PBEsol gives Hf4AuGeC2 [P-6m2] (remark: doubtful: the average over energy may be far from the value at the Fermi level itself, and can even change the other way) a density of states within about 0.2 eV of the Fermi level of 0.452 states/eV per atom.